First-principles data

formula & case & functional & ligand O–Hg Wiberg bond order & smallest Wiberg bond order among the Hg–OH2 bonds & maximum Hg–OH₂ Wiberg bond index \\
\hline
aqueous [Hg(NO3)(H2O)5]⁺ & octahedral, singlet, ligand bound by 1 O; ligand, in any protonation state: nitrate & ωB97M-V/SMD//B3LYP-D4 with no outer waters & 0.08 & 0.12 & 0.16 \\